Computed values

Crystal & System & Method & Remark & Result \\
\hline
Ru(0001) (clean surface) & reaction Ru(tmm)(CO)3 → Ru(tmm)(CO)2* + CO* (Ru(tmm)(CO)3 = tricarbonyl(trimethylenemethane)ruthenium) at a full inhibitor layer of methanesulfonic acid (bound by MeSO3H → CH3SO3* + ½ H2; 5.7 per nm²), 1.57 nm² cell, gas at 10 Pa & transition-state theory on rev-vdW-DF2//r2SCAN+rVV10 & not checked against measurements; a structure isn't fully relaxed; an inhibitor lifts off the surface, over an unknown barrier; from a constrained structure, not a true saddle; includes a rearrangement of the surface; the inhibitors move aside, over an unknown barrier; with estimated vibrations & log10 of the rate constant of the reaction from the adsorbed state in s⁻¹ (250 °C) -32.4 \\
(0001) surface of β-Si$_3$N$_4$ with 6.0 OH and 6.0 NH groups per square nanometre & reaction N-H* + Hf(NMe2)4 → N-Hf(NMe2)3* + HNMe2 (Hf(NMe2)4 = tetrakis(dimethylamido)hafnium) at a full inhibitor layer of bis(dimethylamino)dimethylsilane (bound by SiMe2(NMe2)2 + H* → SiC4H12N* + C2H7N; 2.0 per nm²), less one molecule per cell,, 1.50 nm² cell, gas at 10 Pa & transition-state theory on HSE06-D3(BJ)//r2SCAN+rVV10 & not checked against measurements; an unconfirmed saddle; other bonds change too; the slab has a lower form; with estimated vibrations & log10 of the rate constant of the reaction from the adsorbed state in s⁻¹ (250 °C) -6.3 \\
amorphous TiO2 with 4.1 OH per nm² & reaction O-H* + MoCl5 → O-MoCl4* + HCl at a full inhibitor layer of aniline (bound by aniline + OH* → C6H6N* + H2O; 2.7 per nm²), less one molecule per cell,, 1.46 nm² cell, gas at 10 Pa & transition-state theory on optB88-vdW//r2SCAN+rVV10 & not checked against measurements; from a constrained structure, not a true saddle; its electronic state is in doubt; one patch of a glass that a learned potential made; the products lie above the transition state; with estimated vibrations & log10 of the rate constant of the reaction from the adsorbed state in s⁻¹ (400 °C) 7.5 \\
amorphous SiO2 with 4.1 OH per nm² & reaction O-[C2H6ClSi]* + MoO2Cl2 → O-MoOCl2(O[C2H6ClSi])* at a full inhibitor layer of dichlorodimethylsilane (bound by SiMe2Cl2 + H* → SiC2H6Cl* + HCl; 2.8 per nm²), 1.45 nm² cell, gas at 10 Pa & transition-state theory on rev-vdW-DF2//r2SCAN+rVV10 & not checked against measurements; one patch of a glass that a learned potential made; the slab has a lower form; with estimated vibrations & log10 of the rate constant of the reaction from the adsorbed state in s⁻¹ (400 °C) 0.0 \\
amorphous Al2O3 with 7.2 OH per nm² & reaction SiMe2(tBu)(NMe2) → SiMe2(tBu)* + NMe2* (SiMe2(tBu)(NMe2) = (tert-butyl)(dimethylamino)dimethylsilane), 1.11 nm² cell, gas at 10 Pa & transition-state theory on rev-vdW-DF2//r2SCAN+rVV10 & this method missed its lab check on sticking probabilities; a lower path may exist; one patch of a glass that a learned potential made; other bonds change too; the slab has a lower form; with estimated vibrations & log10 of the rate constant of the reaction from the adsorbed state in s⁻¹ (250 °C) -9.9 \\
clean C54-TiSi$_2$(001) surface & reaction BuSH → C4H9S* + H* (by C-H scission; BuSH = butanethiol), 1.57 nm² cell, gas at 10 Pa & transition-state theory on optB88-vdW//r2SCAN+rVV10 & r2SCAN+rVV10 missed its lab check on sticking probabilities; other bonds change too; the slab has a lower form; with estimated vibrations & log10 of the rate constant of the reaction from the adsorbed state in s⁻¹ (250 °C) 3.6 \\
amorphous Si$_2$N$_2$O (1.7 NH$_2$/nm², 3.4 OH/nm², 3.4 NH/nm²) & reaction N-H* + SiH3Me → N-SiH2Me* + H2 (SiH3Me = methylsilane), 1.18 nm² cell, gas at 10 Pa & transition-state theory on ωB97M-V//r2SCAN+rVV10 & r2SCAN+rVV10 missed its lab check on sticking probabilities; its edge-sharing tetrahedra may be unusually reactive; one patch of a glass that a learned potential made; the slab has a lower form; with estimated vibrations & log10 of the rate constant of the reaction from the adsorbed state in s⁻¹ (250 °C) -4.1 \\
hydroxylated monoclinic ZrO2(-111), with 4.5 bridging OH per nm² & reaction O-H* + Ru(tmm)(CO)3 → O-Ru(CO)3(tmm·H)* (Ru(tmm)(CO)3 = tricarbonyl(trimethylenemethane)ruthenium) at a full inhibitor layer of aniline (bound by aniline + OH* → C6H6N* + H2O; 2.3 per nm²), less one molecule per cell,, 1.33 nm² cell, gas at 10 Pa & transition-state theory on rev-vdW-DF2//r2SCAN+rVV10 & not checked against measurements; other bonds change too; with estimated vibrations & log10 of the rate constant of the reaction from the adsorbed state in s⁻¹ (250 °C) 1.3 \\
amorphous HfO2 with 6.7 OH per nm² & reaction PH2(tBu) → PH(tBu)* + H* (PH2(tBu) = (tert-butyl)phosphine), 1.19 nm² cell, gas at 10 Pa & transition-state theory on ωB97M-V//r2SCAN+rVV10 & r2SCAN+rVV10 missed its lab check on sticking probabilities; from a constrained structure, not a true saddle; one patch of a glass that a learned potential made; with estimated vibrations & log10 of the rate constant of the reaction from the adsorbed state in s⁻¹ (250 °C) -8.5 \\
pristine (100) surface of TiN & reaction Hf(NMe2)4 → C8H23HfN4* + H* (by C-H scission, with the H going to the surface's N; Hf(NMe2)4 = tetrakis(dimethylamido)hafnium), 1.16 nm² cell, gas at 10 Pa & transition-state theory on rev-vdW-DF2//r2SCAN+rVV10 & this method missed its lab check on sticking probabilities; crowded by its periodic images; with estimated vibrations & log10 of the rate constant of the reaction from the adsorbed state in s⁻¹ (250 °C) 1.0 \\
W(110) (clean surface) & reaction HfCp(OMe)3 → Hf(C5H5)(OMe)2* + OMe* (HfCp(OMe)3 = (cyclopentadienyl)trimethoxohafnium) at a full inhibitor layer of bis(dimethylamino)dimethylsilane (bound by SiMe2(NMe2)2 → SiC4H12N* + C2H6N*; 1.3 per nm²), 1.48 nm² cell, gas at 10 Pa & transition-state theory on optB88-vdW//r2SCAN+rVV10 & not checked against measurements; a spectator ligand has slipped on or left its metal; an unconfirmed saddle; the inhibitors move aside, over an unknown barrier; with estimated vibrations & log10 of the rate constant of the reaction from the adsorbed state in s⁻¹ (250 °C) -13.5 \\
Cu(111) (clean surface) & reaction HfCp(NMe2)3 → Hf(C5H5)(NMe2)2* + NMe2* (HfCp(NMe2)3 = (cyclopentadienyl)tris(dimethylamido)hafnium) at a full inhibitor layer of methanesulfonic acid (bound by MeSO3H → CH3SO3* + ½ H2; 5.4 per nm²), 1.48 nm² cell, gas at 10 Pa & transition-state theory on optB88-vdW//r2SCAN+rVV10 & not checked against measurements; a lower path may exist; a surface atom is drawn up, over an unknown barrier; an inhibitor lifts off the surface, over an unknown barrier; an unconfirmed saddle; includes a rearrangement of the surface; the inhibitors move aside, over an unknown barrier; the reference layer relaxed to a lower form; with estimated vibrations & log10 of the rate constant of the reaction from the adsorbed state in s⁻¹ (250 °C) -3.4 \\